## orthorhombic KBaP (space group Pnma, orthorhombic)
r2SCAN+rVV10 results
volumetric mass density: 3.53 g/cm3
formation energy ΔE$_{cp}$ relative to the most competing phases: 45 meV/atom
cohesive energy: 3.10 eV/atom

## rhombohedral Y$_{4}$CON$_{2}$ (space group R$\bar{3}$m, rhombohedral)
PBEsol results
volumetric mass density: 5.81 g/cm3
formation energy ΔE$_{cp}$ relative to the most competing phases: 65 meV/atom
DOS(E$_{F}$): 0.25 per eV per atom

## triclinic Na$_{5}$Mn$_{2}$AlF$_{12}$ (space group P$\bar{1}$, triclinic)
r2SCAN+U results
volumetric mass density: 3.25 g/cm3
formation energy ΔE$_{cp}$ relative to the most competing phases: 42 meV/atom

## tetragonal ScNb$_{7}$Ni$_{2}$ (space group P4/mmm, tetragonal)
r2SCAN results
volumetric mass density: 8.01 g/cm3
formation energy ΔE$_{cp}$ relative to the most competing phases: 62 meV/atom
cohesive energy: 5.92 eV/atom
DOS(E$_{F}$): 1.00 per eV per atom